Ba3FeO5 (Pnma)
functional: r2SCAN+U
largest sphere-integrated spin magnetisation: 3.01 Bohr magnetons
stabilization energy of the best altermagnetic state over the best competing magnetic state: -3.3 meV per magnetic atom

Ba<sub>3</sub>Ti<sub>4</sub>O<sub>9</sub> (C2)
functional: r2SCAN+U
largest sphere-integrated spin magnetisation: 0.65 Bohr magnetons
stabilization energy of the best altermagnetic state over the best competing magnetic state: -12 meV per magnetic atom